Simulation summary

With PBE, we obtain for a neutral Zn vacancy in CdZnTe2 [R3m] (28-atom cell) an average outward relaxation of the first-neighbor shell around the defect of -0.084 Å and a maximum host-atom displacement Δr_max of 0.286 Å.

Calculations on a neutral Si-on-Pt antisite in ZrPtSi [Pnma] (24-atom cell) with r²SCAN yield an average outward relaxation of the first-neighbor shell around the defect of 0.002 Å and a maximum host-atom displacement Δr_max of 0.227 Å.

Calculations on a neutral missing As atom (v_As) in Ta5As4 [#87] (periodic cell with 27 atoms) with PBEsol yield an average outward relaxation of the first-neighbor shell around the defect of 0.005 Å and a maximum host-atom displacement Δr_max of 0.068 Å.

With PBEsol, we obtain for a neutral C antisite on the Ge site (C_Ge) in Si4GeC3 [#215] (periodic cell with 32 atoms) an average outward relaxation of the first-neighbor shell around the defect of -0.285 Å and a maximum host-atom displacement Δr_max of 0.285 Å.

With PBE+D3(BJ), we obtain for a neutral Zr-on-Mo antisite in ZrMoS3Te [P3m1] (24-atom cell) an average outward relaxation of the first-neighbor shell around the defect of 0.086 Å and a maximum host-atom displacement Δr_max of 0.092 Å.

With r²SCAN, we obtain for a neutral missing Al atom (v_Al) (site 2 of 2) in Al2GaIn2P5 [#8] (periodic cell with 30 atoms) an average outward relaxation of the first-neighbor shell around the defect of 0.056 Å and a maximum host-atom displacement Δr_max of 0.094 Å.

With PBE, we obtain for a neutral Fe-on-Pd antisite in FePd [R-3m] (32-atom cell) an average outward relaxation of the first-neighbor shell around the defect of -0.035 Å and a maximum host-atom displacement Δr_max of 0.053 Å.

Calculations on a neutral missing Te atom (v_Te) (site 2 of 2) in Mo4S3Se3Te2 [#6] (periodic cell with 24 atoms) with PBE+D3(BJ) yield an average outward relaxation of the first-neighbor shell around the defect of -0.060 Å and a maximum host-atom displacement Δr_max of 0.082 Å.

Calculations on a neutral missing C atom (v_C) (site 1 of 5) in Nb2Ta2HfC5 [#8] (periodic cell with 30 atoms) with PBEsol yield an average outward relaxation of the first-neighbor shell around the defect of 0.087 Å and a maximum host-atom displacement Δr_max of 0.114 Å.

Calculations on a neutral missing Ba atom (v_Ba) (site 2 of 2) in Ti3SrBa2O9 [#99] (periodic cell with 30 atoms) with PBE yield an average outward relaxation of the first-neighbor shell around the defect of 0.014 Å and a maximum host-atom displacement Δr_max of 0.111 Å.

With PBE, we obtain for a neutral missing Sb atom (v_Sb) in Mg3Sb2 [#164] (periodic cell with 30 atoms) an average outward relaxation of the first-neighbor shell around the defect of -0.122 Å and a maximum host-atom displacement Δr_max of 0.482 Å.

Calculations on a neutral missing W atom (v_W) (site 3 of 4) in W4Se7Te [#156] (periodic cell with 36 atoms) with r2SCAN+rVV10 yield an average outward relaxation of the first-neighbor shell around the defect of 0.027 Å and a maximum host-atom displacement Δr_max of 0.058 Å.

Calculations on a neutral missing Ca atom (v_Ca) in Mn2CaTe3 [#164] (periodic cell with 24 atoms) with PBEsol (remark: not the ground state) yield an average outward relaxation of the first-neighbor shell around the defect of 0.032 Å and a maximum host-atom displacement Δr_max of 0.071 Å.

With PBE, we obtain for a neutral missing Ni atom (v_Ni) in Al3Ni2Ti [#164] (periodic cell with 24 atoms) an average outward relaxation of the first-neighbor shell around the defect of -0.003 Å and a maximum host-atom displacement Δr_max of 0.038 Å.

Calculations on a neutral Zn antisite on the Sn site (Zn_Sn) in kesterite-type SnZnCu2S4 (periodic cell with 32 atoms) with PBEsol yield an average outward relaxation of the first-neighbor shell around the defect of -0.109 Å and a maximum host-atom displacement Δr_max of 0.112 Å.

With PBEsol, we obtain for a neutral missing N atom (v_N) (site 2 of 4) in GeSi2N4 [#11] (periodic cell with 28 atoms) an average outward relaxation of the first-neighbor shell around the defect of -0.110 Å and a maximum host-atom displacement Δr_max of 0.232 Å.